First-principles data

[DD-RSH-CAM] monoclinic HfO2 (P21/c), P on O's site, on the 4e site with 3 Hf + 1 O neighbours at a mean 2.19 Å: nearest-neighbour P–Hf distance, charge state -1 = 2.39 Å, displacement of P from the lattice site in charge state -1 = 0.89 Å